DFT results

Q: What does B3PW91 give for BaSrCa2O2Te2 (P3m1) (+3.6% biaxial strain in the (0001) plane)?
A: The calculated energy gap is 3.59 eV.

Task: estimate the DFT-HSE06 result for RhAsTe (P2₁3) (in the RhAsSe lattice).
Answer: calculated E_g (direct) 1.462 eV

Task: estimate the DFT-r2SCAN result for W2AgCuAl8 (P312).
Answer: V/N 15.2 A^3/atom

Q: What does DFT-r2SCAN give for Al3As2Sb (I-4m2) (-3% biaxial strain in the (001) plane)?
A: The E_strained − E_unstrained is 16.06 meV/atom and the average in-plane stress (σ_xx + σ_yy)/2 (tensile > 0) is -3.555 GPa.

Task: estimate the B3PW91 result for Rb₂TeS₂ (Cmc2₁) (ε_biax = +2% in the (001) plane).
Answer: calculated energy gap 2.35 eV

Q: What does DFT-PBEsol give for SrCuAgGeS3Se (P1)?
A: The calculated energy gap is 0.63 eV.

Task: estimate the PET-OMat-S+D3(BJ) (machine-learned potential) result for Zr₃GeO₈ (P4̄3m) (remark: without LO-TO splitting).
Answer: highest Γ-point phonon frequency 723 1/cm

Q: What does GFN1-xTB (tight binding) give for GeSi₆C (P3m1) (remark: without LO-TO splitting)?
A: The highest Γ-point phonon frequency is 635 1/cm.

Task: estimate the RPA@r²SCAN result for BaPtH4 (Immm).
Answer: E_form -0.56 eV per atom

Q: What does r²SCAN+rVV10 give for BN (P-6m2)?
A: The lattice constant a is 2.502 Å, the unit-cell parameter c is 6.449 Å, the crystallographic density D_x is 2.357 g cm⁻³, the nearest-neighbor distance averaged over all atoms is 1.445 Å, the min. N–1NN distance is 1.445 Å and the distance from nitrogen to the furthest atom in its first coordination sphere is 1.445 Å.
In the lab, BN (P-6m2) shows a = 2.504, c = 6.674 Å (α-BN, graphite type). In the lab, BN (phase not stated) shows a density of 2.2 g/cm³ (293 K).

Q: What does DFT (LDA) give for half-Heusler MgPtSn?
A: The softest optical mode frequency at q = 0 (negative if unstable) is 149.8 1/cm.

Task: estimate the PET-MAD-S 1.6 (machine-learned potential) result for Li2Ga (Cmcm) (+1% uniaxial strain along [010]).
Answer: E_strained − E_unstrained 0.187 meV/atom and uniaxial stress (+ tensile, − compressive) 0.361 GPa

Task: estimate the DFT-r2SCAN result for SnSSe (I4₁md) (under uniaxial strain of +0.5% in the [110] direction) (remark: without LO-TO splitting).
Answer: highest Γ-point phonon frequency 304 1/cm

Q: What does DFT-PBEsol give for CsOsF6 (R-3m) (+1.2% shear strain between [1-100] and [11-20]) (remark: without LO-TO splitting)?
A: The highest Γ-point phonon frequency is 664 1/cm.

Task: estimate the DFT-PBEsol result for AgSc₂AsSe₂ (I4̄m2).
Answer: V/N 26.8 A^3/atom

Q: What does PBEsol on HSE06 bands + SOC give for CsGaH2 (Cmcm)?
A: The orientation-averaged electron mobility at 300 K is 112.1 cm2/V·s and the μ_h (300 K, directional average) is 36.98 cm2/V·s.